At the r²SCAN level, CdZn2BiSb in P-3m1, trigonal (2 + 2 superlattice) shows a volume of 25.1 Å³/atom. According to r²SCAN, Ca4Cu3Ag3Ga2 in R-3m, rhombohedral (2 + 2 superlattice) has a volume of 19.8 Å³/atom. At the GGA-PBEsol level, MgAgHf2Zr2Pd2 in P4mm, tetragonal (1 + 1 superlattice) shows a volume of 18.9 Å³/atom. According to mBEEF, TaRuSi in P-6m2, hexagonal has a volume of 14.3 Å³/atom.